Computed values

HfTiZr4Si4 (space group P4/m), -1% biaxial strain in the (001) plane by hybrid DFT (HSE06) => calculated E_gap 0.0 eV
C10H16N2O3Se4 (space group C2/c, No. 15), constrained to the C10H16N2O3S4 lattice by rVV10 => lowest zone-centre optic mode frequency (negative when imaginary) 16.92 cm^-1
rhombohedral Bi2Se3, -0.5% strain applied along the [11-20] axis by GFN1-xTB (tight binding) => strain-induced change in total energy 0.106 meV per atom, uniaxial stress (tension positive) -0.265 GPa
HfTa2N (space group Cmc21, No. 36) by DFT (r2SCAN) => crystal density 14.92 g/cm³, mean nearest-neighbor separation 2.178 angstrom, cell length a 3.017 angstrom, unit-cell parameter b 16.43 angstrom, lattice constant c 4.978 angstrom, d_avg (Ta site to first-shell neighbours) 2.187 angstrom
Nb3MoRu2 (space group P4/mmm, No. 123), +2% biaxial strain parallel to (001) by BEEF-vdW => strain-induced change in total energy 14.58 meV per atom, mean biaxial stress (tension positive) 7.404 GPa
CaSb (space group P63/mmc, No. 194), +3% biaxial strain parallel to (0001) by WC (remark: doubtful: the k-mesh, or the interpolation on it, may be too coarse) => strain-induced change in total energy 14.82 meV per atom, mean biaxial stress (tension positive) 2.392 GPa
Ta5Fe (space group Cmmm, No. 65), (010)-layered antiferromagnetic order by DFT (r2SCAN) => magnetic moment per atom 0.0 Bohr magnetons per atom
YScGa6 (space group P4/mmm, No. 123) by DFT (LDA) => volume 17 A^3/atom
Pb2SnZnS4 (space group Pm) by GLLB-SC => calculated lowest direct band-gap energy E_dir 2.965 eV
LiS8 (space group Cm, No. 8) by v2-sregTM => density of states within about 0.2 eV of the Fermi energy 0.207 states/eV per atom
Zr3TiS8 (space group P-43m) by hybrid DFT (HSE06) (remark: doubtful) => mh* (harmonic average over directions) 0.817 m_e
MnGa2BiO8 (space group Cmmm), on the lattice of MnGa2SbO8 by DFT-PBEsol => density of states within about 0.4 eV of the Fermi energy 0.249 states/eV per atom, spin polarization near the Fermi level 67.80 %, maximum site-projected spin moment 1.833 μ_B
Sc5RhAu4 (space group P4/mmm, No. 123) by SevenNet-l3i5 (machine-learned potential) => volume 19 A^3/atom
In5AlN4P2 (space group P3m1, No. 156), -2% strain applied along the [11-20] axis by DFT (r2SCAN) => cell length a 3.668 angstrom, lattice constant c 18.35 angstrom, crystal density 5.670 g/cm³, mean nearest-neighbor separation 2.161 angstrom, minimum first-shell distance around N 1.854 angstrom, maximum first-shell bond length around nitrogen 2.232 angstrom
CdSnBi2 (space group Fm-3m) by LDA (VWN) => calculated E_gap 0.0 eV
Ti2CrGa2 (space group P4/mbm, No. 127) by DFT-PBEsol => density of states within about 0.2 eV of the Fermi energy 0.837 states/eV per atom, spin polarization near the Fermi level -41.35 %, maximum site-projected spin moment 1.631 μ_B